Relaxed structures from a DFT study of these cases:
- C on O's site with added H near the interface of amorphous HfO2 on amorphous InGaZnO4
- C on O's site near the interface of amorphous HfO2 on amorphous InGaZnO4

They can include metastable forms and reference structures, such as a clean host or a free molecule. Learned potentials proposed many of the starting structures, and made any amorphous part.

A periodic cell (CGa20HHf40In20O159Zn20, charge +7), relaxed in r2SCAN:
261
Lattice="11 0 0 0 11 0 0 0 26.3517" pbc="T T T"
O 7.736 0.988 0.027
O 5.781 8.48 0.012
In 1.56 9.344 0.096
O 5.022 0.136 0.427
O 3.199 8.171 0.617
Ga 0.81 4.342 0.668
O 10.237 5.642 0.748
In 9.436 2.125 0.765
Zn 5.07 2.059 0.89
O 10.904 8.053 1.058
O 7.103 5.476 1.336
Zn 6.857 7.511 1.402
O 7.532 9.674 1.453
O 4.117 4.978 1.615
In 4.681 9.556 1.705
In 9.602 9.717 1.712
O 0.676 10.332 1.748
In 1.853 1.029 1.875
Zn 7.143 0.594 1.964
O 0.728 2.836 1.964
O 1.554 5.424 1.991
Ga 8.827 5.476 2.014
O 3.591 2.108 2.24
Zn 5.803 4.374 2.259
In 3.331 6.771 2.331
O 6.362 2.451 2.383
Ga 0.34 6.795 2.351
O 9.156 0.834 2.497
O 9.147 3.687 2.505
O 8.528 7.296 2.474
Zn 2.909 3.876 2.65
O 5.196 7.767 2.679
O 3.101 10.344 2.896
O 1.676 7.807 3.148
O 5.813 10.791 3.297
Ga 1.369 9.597 3.492
Zn 4.285 0.886 3.591
Zn 7.8 2.809 3.576
In 0.038 3.86 3.698
O 10.332 5.905 3.684
O 10.289 9.368 3.84
O 6.055 5.159 3.994
O 1.14 0.513 4.091
In 10.091 0.522 4.449
O 2.043 3.794 4.447
In 9.151 7.683 4.42
In 5.699 7.119 4.601
Ga 6.758 10.225 4.704
O 3.59 6.606 4.781
O 7.219 8.492 4.915
H 3.005 2.292 4.968
O 8.184 0.296 5.19
O 10.174 2.647 5.165
O 3.576 1.548 5.307
O 7.367 3.097 5.444
O 1.704 9.141 5.543
Ga 6.123 4.412 5.63
In 1.915 0.261 6.041
In 2.693 4.995 5.965
Ga 2.896 7.847 6.001
Ga 8.959 3.175 6.388
O 6.75 6.04 6.38
O 5.967 10.904 6.361
O 4.535 4.14 6.496
O 9.614 7.431 6.469
O 10.883 10.89 6.532
O 4.667 8.183 6.661
Zn 10.969 8.844 6.727
Ga 7.699 0.368 6.965
Zn 4.106 2.332 7.059
O 2.073 6.653 7.147
O 2.027 2.123 7.279
Ga 8.387 6.347 7.344
Ga 4.86 9.859 7.418
O 8.851 4.559 7.63
O 3.143 10.478 7.612
O 8.557 1.857 7.677
O 1.456 4.204 7.735
Zn 5.452 6.685 7.74
C 1.191 2.951 7.781
O 8.602 10.2 8.049
O 0.095 2.524 8.3
In 10.367 0.336 8.473
O 7.367 7.086 8.728
O 0.511 9.296 8.705
O 4.811 2.388 8.801
Zn 1.428 6.014 8.872
O 5.786 10.083 8.973
O 4.811 5.764 9.22
Ga 2.291 9.87 9.201
In 8.269 3.251 9.29
In 7.598 9.027 9.392
Zn 5.836 0.954 9.61
Ga 4.999 4.016 9.646
O 10.589 6.6 9.729
O 3.49 8.631 9.868
O 1.927 0.404 10.082
Ga 10.787 8.386 10.203
O 6.789 4.307 10.28
O 10.255 0.92 10.448
O 7.442 1.615 10.351
Zn 0.106 2.651 10.405
O 1.852 3.191 10.618
O 2.194 5.974 10.65
In 6.392 6.401 10.689
O 9.593 3.803 10.783
O 9.183 9.171 10.782
Ga 4.808 9.561 10.898
In 3.298 1.716 11.117
Ga 9.809 5.62 11.115
O 6.382 8.534 11.078
O 4.88 0.362 11.181
O 4.603 3.418 11.39
Ga 2.872 7.524 11.448
O 1.204 8.594 11.367
In 8.63 0.469 11.645
O 8.294 6.433 11.73
Zn 0.88 0.317 11.751
Ga 1.755 4.595 11.79
Zn 6.595 3.071 11.969
O 4.581 6.449 11.964
O 0.069 5.04 12.486
O 3.842 8.955 12.453
In 8.419 8.517 12.768
O 10.67 10.225 12.777
O 2.509 0.807 12.854
Ga 4.336 4.838 12.867
O 7.995 2.114 12.986
O 0.245 1.962 13.207
O 2.715 3.915 13.23
Ga 0.741 8.723 13.196
Zn 5.247 7.887 13.342
O 7.805 10.518 13.256
In 9.707 3.251 13.357
O 6.083 4.393 13.417
O 1.857 6.993 13.393
O 10.219 7.72 13.65
Zn 7.435 5.824 13.901
O 6.986 7.637 13.883
Zn 3.398 10.255 13.925
O 9.201 5.025 14.222
Zn 10.526 0.307 14.275
Hf 0.023 6.07 14.364
Hf 2.172 2.083 14.49
O 4.252 5.842 14.656
O 1.751 9.175 14.72
Hf 7.606 0.997 14.836
O 4.5 8.686 15.085
Hf 2.935 7.324 15.154
O 3.506 0.651 15.265
O 6.135 2.468 15.393
O 9.016 2.699 15.501
Hf 5.357 4.354 15.542
O 0.907 0.62 15.601
O 9.204 0.234 15.652
O 0.924 3.102 15.752
O 3.552 3.152 15.802
O 1.556 5.936 15.776
O 6.161 10.958 15.824
O 7.032 5.428 15.945
O 10.145 6.112 16.241
Hf 8.922 4.55 16.406
Hf 4.833 1.455 16.578
O 7.556 8.251 16.558
Hf 5.825 9.081 16.58
Hf 1.16 9.92 16.709
Hf 10.452 1.717 16.871
O 10.789 8.428 16.946
O 2.39 8.024 17.034
Hf 2.065 3.479 17.404
O 5.236 4.376 17.519
Hf 0.716 6.721 17.533
O 10.419 3.78 17.636
O 4.997 7.471 17.651
Hf 8.956 8.843 17.835
O 10.597 10.763 17.805
O 2.514 10.414 18.031
Hf 6.516 6.134 18.105
O 6.082 1.56 18.181
O 3.589 2.268 18.2
O 8.003 4.622 18.174
O 1.144 1.933 18.278
O 5.09 9.937 18.342
O 9.085 1.795 18.362
O 1.966 5.205 18.484
O 7.891 10.35 18.479
O 7.984 7.344 18.931
Hf 3.489 8.556 18.86
O 10.506 6.16 19.101
Hf 5.426 3.267 19.26
Hf 9.37 3.605 19.433
O 1.528 7.826 19.439
Hf 2.588 0.876 19.526
Hf 9.565 0.285 19.624
Hf 6.246 0.065 19.654
O 5.726 5.489 19.751
O 9.895 8.953 19.806
O 7.199 3.045 20.206
Hf 1.116 5.652 20.337
O 0.559 0.15 20.444
O 4.705 1.337 20.351
O 2.947 9.965 20.436
O 4.11 7.639 20.536
O 0.274 3.913 20.585
Hf 9.161 6.977 20.557
O 4.151 3.839 20.711
O 9.713 1.995 20.755
O 8.777 5.031 20.832
O 7.931 0.137 20.854
Hf 0.741 9.133 20.901
O 2.282 2.011 21.208
O 5.88 9.78 21.339
Hf 4.458 5.78 21.455
O 0.013 7.032 21.598
Hf 0.394 2.119 21.78
O 2.35 5.917 21.898
Hf 7.463 3.902 22.008
O 7.929 7.73 21.966
Hf 4.037 9.272 22.14
Hf 4.1 2.333 22.22
O 6.189 5.411 22.334
Hf 7.784 9.761 22.334
O 9.969 9.624 22.39
O 1.962 8.652 22.454
O 3.973 0.252 22.744
O 6.103 2.559 22.893
O 3.93 4.28 23.094
O 4.815 7.479 23.085
O 8.73 2.755 23.194
O 0.645 0.749 23.382
O 0.438 3.318 23.438
O 8.347 5.291 23.403
Hf 1.366 6.949 23.369
Hf 6.986 6.816 23.614
O 8.395 0.098 23.913
O 6.961 8.862 24.007
O 3.228 2.15 24.246
Hf 10.312 10.422 24.231
Hf 9.746 4.179 24.281
O 10.809 6.037 24.385
O 6.006 0.315 24.511
Hf 7.282 1.907 24.477
O 3.631 9.367 24.455
Hf 4.029 0.302 24.802
O 2.751 6.325 24.774
O 0.485 8.613 24.759
Hf 1.175 2.018 24.96
Hf 3.894 4.296 25.001
O 5.46 5.86 25.087
Hf 4.302 7.603 25.151
O 8.088 6.801 25.427
O 8.255 3.462 25.609
O 5.484 3.117 25.675
Hf 9.946 7.305 25.73
Hf 7.16 10.001 25.714
O 10.669 0.797 25.791
O 9.203 9.339 25.762
O 10.739 3.304 25.902
Zn 6.882 4.785 25.926
O 2.203 3.687 25.973
O 2.282 0.419 26.072

A periodic cell (CGa20HHf40In20O159Zn20, charge +7), relaxed in r2SCAN:
261
Lattice="11 0 0 0 11 0 0 0 26.3517" pbc="T T T"
O 7.866 1.149 0.065
O 5.958 8.471 0.166
In 1.652 9.424 0.19
O 5.207 0.102 0.436
Ga 0.748 4.492 0.536
O 3.364 8.309 0.635
O 10.221 5.704 0.746
In 9.625 2.133 0.865
Zn 5.196 2.034 0.957
O 0.063 8.074 1.123
O 4.299 5.037 1.385
O 7.206 5.629 1.628
O 7.631 9.823 1.56
Zn 6.929 7.681 1.711
O 0.761 2.882 1.837
O 1.664 5.591 1.754
In 4.758 9.65 1.835
In 1.926 1.079 1.932
In 9.679 9.646 1.863
O 0.736 10.374 1.867
Zn 7.215 0.692 1.989
O 3.701 2.138 2.243
Zn 2.911 3.913 2.195
Ga 8.995 5.591 2.164
In 3.466 6.793 2.202
Zn 5.883 4.392 2.336
O 6.522 2.552 2.392
O 9.282 3.76 2.531
Ga 0.525 6.879 2.462
O 8.717 7.498 2.513
O 9.201 0.993 2.701
O 5.224 7.803 2.88
O 3.184 10.464 2.981
O 1.891 7.859 3.215
O 5.818 10.984 3.328
Zn 8.066 2.627 3.564
Ga 1.512 9.68 3.626
In 0.144 3.848 3.682
O 10.419 5.951 3.665
Zn 4.241 1.053 3.829
O 10.351 9.404 3.949
O 2.161 3.994 4.026
O 1.242 0.62 4.171
O 5.569 4.826 4.227
In 10.187 0.503 4.615
In 9.146 7.735 4.557
Ga 6.793 10.294 4.662
O 3.603 6.403 4.881
In 5.651 7.12 4.862
O 7.199 8.562 4.852
O 8.212 0.347 5.309
O 10.588 2.65 5.296
In 3.683 4.274 5.256
O 7.893 3.135 5.427
O 1.799 9.198 5.495
O 3.718 1.887 5.571
Ga 6.656 4.42 5.672
Ga 2.735 7.684 5.817
O 7.332 6.131 5.85
In 1.992 0.727 6.155
O 5.856 10.821 6.241
Ga 9.416 3.215 6.545
O 9.747 7.543 6.56
O 0.055 10.911 6.592
O 4.499 8.113 6.663
O 5.163 4.139 6.78
Zn 0.261 8.811 6.756
Ga 7.498 0.48 6.997
Zn 4.882 2.145 7.086
Ga 8.48 6.414 7.328
Ga 4.75 9.823 7.299
O 1.936 7.228 7.462
O 8.837 4.62 7.648
O 3.084 10.557 7.627
O 6.714 1.908 7.813
O 1.466 2.129 7.916
O 1.896 4.329 7.938
H 5.02 5.296 7.874
O 9.559 2.186 8.124
O 8.447 10.419 8.15
Zn 3.686 7.236 8.374
In 10.357 0.221 8.492
C 1.575 3.235 8.484
O 4.693 5.656 8.761
Zn 1.17 6.041 8.794
O 7.472 6.982 8.755
O 0.433 9.301 8.794
O 5.691 9.977 8.885
O 4.325 2.26 9.01
In 7.871 3.232 9.076
Ga 2.225 9.853 9.137
In 7.546 8.959 9.276
Zn 5.88 0.905 9.478
Ga 4.611 3.978 9.601
O 10.493 6.577 9.743
O 1.258 3.281 9.827
O 3.448 8.564 9.802
Zn 10.471 2.622 10.037
O 1.886 0.309 10.135
O 6.366 4.225 10.226
Ga 10.749 8.347 10.272
O 10.236 0.798 10.522
O 7.334 1.672 10.509
O 2.22 5.977 10.488
In 6.412 6.33 10.578
O 9.164 3.804 10.712
O 9.104 9.101 10.773
Ga 4.834 9.476 10.837
In 3.373 1.507 10.926
O 6.357 8.421 10.982
O 4.995 0.26 11.131
O 3.682 3.657 11.15
Ga 9.735 5.517 11.082
O 1.229 8.521 11.372
Ga 1.858 4.441 11.457
Ga 2.83 7.418 11.547
In 8.531 0.353 11.621
O 8.204 6.296 11.743
Zn 0.822 0.327 11.782
O 4.559 6.365 11.841
Zn 6.781 3 11.935
O 0.147 4.831 12.188
O 3.881 8.886 12.421
O 2.605 0.802 12.752
In 8.463 8.414 12.778
O 10.661 10.088 12.793
Ga 4.165 4.836 12.882
O 8.071 1.977 13.051
O 0.314 1.782 13.197
O 2.471 3.956 13.228
O 5.902 4.181 13.198
Ga 0.758 8.632 13.197
In 9.799 3.067 13.345
O 7.799 10.398 13.285
O 1.99 6.902 13.358
O 10.325 7.458 13.381
Zn 5.268 7.808 13.367
Zn 7.486 5.688 13.662
O 7.016 7.532 13.881
Zn 3.429 10.163 13.899
O 9.341 4.91 13.996
Hf 0.236 5.836 14.143
Zn 10.557 0.141 14.301
Hf 2.212 2.008 14.413
O 4.305 5.806 14.595
O 1.728 9.019 14.759
Hf 7.606 0.883 14.852
O 4.511 8.607 15.144
O 3.533 0.573 15.179
O 6.15 2.374 15.349
Hf 2.957 7.269 15.258
O 9.109 2.685 15.495
Hf 5.422 4.284 15.471
O 0.955 0.466 15.606
O 0.909 2.978 15.63
O 7.153 5.255 15.608
O 9.239 0.206 15.667
O 3.57 3.114 15.707
O 1.643 5.738 15.75
O 10.209 6.182 15.907
O 6.169 10.857 15.851
Hf 9 4.595 16.211
Hf 4.804 1.405 16.523
Hf 5.808 9.018 16.723
Hf 10.538 1.668 16.767
Hf 1.089 9.79 16.804
O 7.441 7.981 16.945
O 2.255 7.915 17.09
O 10.669 8.327 17.205
Hf 2.008 3.577 17.289
O 5.37 4.433 17.437
O 10.769 4.176 17.451
Hf 0.57 6.505 17.454
O 4.906 7.42 17.716
O 10.626 10.807 17.851
O 8.184 4.767 17.994
O 2.49 10.394 18.037
O 5.988 1.551 18.115
O 3.535 2.353 18.133
O 1.102 2.044 18.243
Hf 6.614 6.164 18.186
Hf 8.914 8.728 18.211
O 9.268 2.053 18.277
O 5.137 9.927 18.44
O 2.041 5.27 18.473
O 7.947 10.421 18.561
Hf 3.475 8.551 18.942
Hf 5.228 3.285 19.198
O 10.525 6.102 19.23
Hf 9.793 3.865 19.28
O 7.984 7.246 19.281
Hf 2.562 0.905 19.542
Hf 9.589 0.491 19.581
O 1.575 7.857 19.612
Hf 6.295 0.269 19.739
O 5.781 5.396 19.787
O 9.917 8.894 19.985
O 6.825 2.63 20.226
O 4.525 1.338 20.29
Hf 1.329 5.831 20.371
O 0.484 0.222 20.485
O 8.62 4.85 20.547
O 2.94 10.015 20.482
O 0.438 4.059 20.621
O 4.199 7.67 20.588
O 9.712 2.251 20.685
O 4.071 3.906 20.747
O 8.055 0.227 20.917
Hf 9.204 6.765 20.921
Hf 0.7 9.194 21.03
O 2.234 2.032 21.234
O 5.928 9.962 21.413
Hf 4.598 5.798 21.557
O 0.125 7.027 21.723
Hf 0.367 2.246 21.812
Hf 7.478 3.678 21.774
O 7.885 7.901 21.939
O 2.501 5.994 21.988
Hf 4.064 2.39 22.244
Hf 4.095 9.335 22.167
O 6.391 5.295 22.372
Hf 7.814 9.883 22.412
O 2.03 8.726 22.538
O 10.034 9.616 22.528
O 3.987 0.321 22.768
O 6.087 2.516 22.869
O 8.841 5.68 22.866
O 4.984 7.464 23.068
O 8.699 2.881 23.175
O 4.062 4.342 23.179
O 0.588 0.861 23.412
O 0.403 3.439 23.447
Hf 7.151 6.831 23.528
Hf 1.526 7.009 23.468
O 8.465 0.155 24.004
O 7.022 8.855 24.118
O 3.18 2.192 24.217
Hf 9.691 4.405 24.209
Hf 10.353 10.476 24.331
O 3.857 9.426 24.426
O 6.092 0.365 24.528
Hf 7.242 2.077 24.545
O 0.029 6.077 24.537
Hf 4.109 0.393 24.815
O 2.943 6.449 24.851
O 0.581 8.685 24.857
Hf 1.183 2.116 24.96
Hf 4.019 4.367 25.097
O 5.602 5.895 25.121
O 8.316 6.602 25.242
Hf 4.532 7.691 25.178
O 8.141 3.76 25.437
O 5.457 2.975 25.638
O 10.665 3.383 25.837
Hf 10.082 7.368 25.788
Hf 7.207 10.092 25.783
O 10.808 0.822 25.898
O 9.237 9.33 25.855
O 2.221 3.793 25.957
O 2.402 0.461 26.124
Zn 7.082 5.168 26.126

A periodic cell (CGa20HHf40In20O159Zn20, charge +7), relaxed in r2SCAN:
261
Lattice="11 0 0 0 11 0 0 0 26.3517" pbc="T T T"
O 7.861 1.125 0.053
O 5.945 8.443 0.147
In 1.635 9.391 0.17
O 5.21 0.062 0.425
Ga 0.724 4.493 0.475
O 3.348 8.276 0.617
O 10.198 5.686 0.718
In 9.638 2.089 0.842
Zn 5.207 1.995 0.915
O 0.021 8.051 1.108
O 4.288 5.02 1.332
O 7.638 9.781 1.53
O 7.196 5.593 1.586
O 1.633 5.558 1.724
Zn 6.913 7.639 1.682
O 0.755 2.817 1.783
In 4.752 9.61 1.819
In 1.931 1.026 1.926
In 9.674 9.625 1.87
O 0.734 10.328 1.862
Zn 7.211 0.649 1.966
Zn 2.896 3.858 2.07
Ga 8.977 5.559 2.137
O 3.705 2.095 2.187
In 3.446 6.758 2.18
Zn 5.87 4.362 2.284
O 6.492 2.513 2.388
Ga 0.497 6.85 2.437
O 9.288 3.722 2.46
O 8.684 7.454 2.525
O 9.204 0.95 2.692
O 5.208 7.766 2.86
O 3.188 10.422 2.978
O 1.872 7.817 3.181
O 5.842 10.936 3.314
Zn 8.077 2.594 3.494
In 0.163 3.825 3.594
O 10.403 5.904 3.639
Ga 1.517 9.623 3.618
Zn 4.29 1.04 3.772
O 2.179 3.93 3.93
O 10.338 9.366 3.963
O 1.243 0.562 4.161
O 5.574 4.859 4.159
In 10.2 0.478 4.623
In 9.106 7.702 4.555
Ga 6.807 10.308 4.684
O 3.584 6.37 4.909
In 5.619 7.124 4.854
O 7.174 8.566 4.876
In 3.7 4.206 5.146
O 10.56 2.668 5.228
O 8.236 0.349 5.32
O 7.925 3.216 5.315
O 3.808 1.804 5.508
O 1.792 9.127 5.508
Ga 6.636 4.433 5.614
O 7.316 6.133 5.854
Ga 2.73 7.618 5.906
In 2.082 0.603 6.099
O 5.906 10.858 6.286
Ga 9.424 3.415 6.392
O 9.714 7.518 6.556
O 0.079 10.905 6.612
O 5.148 4.08 6.671
O 4.532 8.086 6.688
Zn 0.192 8.826 6.717
Ga 7.561 0.479 7.029
Zn 4.936 2.136 7.071
Ga 8.429 6.425 7.349
Ga 4.818 9.794 7.314
O 1.757 2.342 7.416
O 2.001 7.117 7.544
O 8.768 4.579 7.641
O 3.138 10.496 7.628
C 0.785 3.069 7.692
O 0.788 4.329 7.67
O 6.957 2.03 7.764
H 4.758 5.033 7.779
O 10.578 2.476 8.032
O 8.593 10.579 8.239
Zn 3.761 7.169 8.418
In 10.603 0.233 8.595
O 4.423 5.415 8.662
O 0.459 9.198 8.742
Zn 1.158 5.91 8.821
O 7.471 7.068 8.768
O 5.789 10.028 8.866
O 4.406 2.282 8.968
Ga 2.247 9.772 9.113
In 7.931 3.29 9.173
In 7.63 9.054 9.289
Zn 5.807 0.933 9.511
Ga 4.727 3.939 9.722
O 10.502 6.552 9.774
O 3.486 8.529 9.809
O 1.667 0.298 9.925
O 6.495 4.424 10.155
Ga 10.765 8.316 10.249
Zn 10.839 2.738 10.284
O 10.134 0.955 10.501
O 7.216 1.769 10.523
O 1.639 3.096 10.504
O 9.329 3.822 10.642
O 2.195 5.889 10.57
In 6.49 6.442 10.662
In 3.163 1.615 10.826
O 9.162 9.118 10.767
Ga 4.813 9.481 10.874
O 4.747 0.268 11.029
O 6.4 8.529 11.011
Ga 9.722 5.556 11.123
O 4.412 3.373 11.443
O 1.229 8.517 11.368
In 8.476 0.529 11.635
Ga 2.809 7.38 11.577
Zn 0.737 0.373 11.737
Ga 1.706 4.488 11.683
O 4.578 6.378 11.806
O 8.255 6.384 11.812
Zn 6.489 3.021 11.985
O 0.027 4.943 12.396
O 3.863 8.868 12.443
O 2.456 0.783 12.686
Ga 4.277 4.825 12.839
In 8.466 8.536 12.778
O 10.639 10.133 12.775
O 7.955 2.098 13.058
O 0.209 1.878 13.185
O 2.607 3.942 13.206
Ga 0.748 8.686 13.19
O 6.048 4.378 13.349
O 7.769 10.506 13.255
In 9.693 3.168 13.423
O 1.917 6.927 13.371
Zn 5.256 7.864 13.43
O 10.263 7.619 13.575
Zn 7.445 5.812 13.82
Zn 3.354 10.237 13.816
O 7.021 7.656 13.903
O 9.229 4.997 14.161
Zn 10.534 0.218 14.274
Hf 0.079 5.978 14.304
Hf 2.178 2.06 14.358
O 4.269 5.862 14.58
O 1.744 9.094 14.728
Hf 7.581 0.962 14.87
O 3.538 0.654 15.08
Hf 2.935 7.316 15.22
O 4.501 8.639 15.175
O 6.11 2.448 15.37
O 9.011 2.704 15.515
Hf 5.367 4.352 15.506
O 9.222 0.242 15.644
O 0.944 0.539 15.576
O 0.903 3.036 15.597
O 3.536 3.157 15.719
O 1.573 5.853 15.789
O 6.145 10.905 15.845
O 7.06 5.397 15.851
O 10.14 6.185 16.129
Hf 8.933 4.586 16.327
Hf 4.765 1.444 16.506
Hf 5.811 9.056 16.719
Hf 10.507 1.715 16.786
Hf 1.11 9.871 16.764
O 7.432 8.001 16.904
O 2.297 7.987 17.074
O 10.702 8.408 17.168
Hf 1.991 3.558 17.288
O 10.651 3.962 17.45
O 5.259 4.442 17.472
Hf 0.641 6.642 17.539
O 4.921 7.436 17.724
O 10.65 10.845 17.824
O 2.526 10.432 18
O 5.966 1.552 18.099
O 3.521 2.344 18.128
O 8.109 4.648 18.104
Hf 6.586 6.144 18.133
O 1.108 2.021 18.249
Hf 8.901 8.702 18.155
O 9.198 1.967 18.299
O 2.008 5.237 18.468
O 5.131 9.926 18.452
O 7.929 10.376 18.528
Hf 3.484 8.552 18.917
Hf 5.215 3.28 19.197
O 10.515 6.056 19.209
O 8 7.204 19.224
Hf 9.738 3.771 19.303
Hf 2.554 0.894 19.528
O 1.542 7.798 19.53
Hf 9.589 0.414 19.571
Hf 6.283 0.265 19.715
O 5.773 5.386 19.78
O 9.916 8.912 19.933
O 6.817 2.61 20.223
O 4.515 1.32 20.285
Hf 1.297 5.757 20.377
O 0.497 0.186 20.478
O 2.908 9.978 20.457
O 0.413 4.002 20.625
O 8.636 4.815 20.597
O 4.171 7.653 20.572
O 9.712 2.169 20.685
O 4.05 3.889 20.74
O 8.032 0.189 20.889
Hf 9.185 6.736 20.89
Hf 0.697 9.16 20.995
O 2.228 2.011 21.232
O 5.905 9.946 21.4
Hf 4.586 5.785 21.531
O 0.108 6.997 21.691
Hf 0.362 2.184 21.806
Hf 7.434 3.66 21.772
O 7.864 7.879 21.903
O 2.484 5.965 21.975
Hf 4.077 9.306 22.146
Hf 4.047 2.367 22.236
O 6.369 5.282 22.368
Hf 7.787 9.857 22.383
O 2.013 8.693 22.512
O 10.028 9.59 22.495
O 3.965 0.294 22.755
O 6.068 2.487 22.869
O 8.83 5.689 22.886
O 4.961 7.447 23.047
O 8.688 2.855 23.14
O 4.047 4.317 23.166
O 0.599 0.818 23.408
O 0.405 3.394 23.432
Hf 7.14 6.817 23.514
Hf 1.514 6.982 23.454
O 8.453 0.136 23.975
O 7 8.838 24.092
O 3.18 2.165 24.22
Hf 9.691 4.365 24.17
Hf 10.339 10.441 24.301
O 3.834 9.395 24.408
O 6.081 0.343 24.519
Hf 7.243 2.046 24.524
O 0.024 6.039 24.529
Hf 4.098 0.356 24.797
O 2.928 6.422 24.835
O 0.571 8.652 24.834
Hf 1.181 2.079 24.953
Hf 4.018 4.346 25.082
O 5.592 5.876 25.092
O 8.279 6.616 25.249
Hf 4.516 7.664 25.159
O 8.142 3.738 25.398
O 5.47 2.968 25.625
O 10.657 3.354 25.808
Hf 10.059 7.347 25.76
O 9.227 9.309 25.813
Hf 7.202 10.06 25.761
O 10.801 0.782 25.878
O 2.22 3.77 25.953
O 2.394 0.421 26.111
Zn 7.077 5.137 26.085
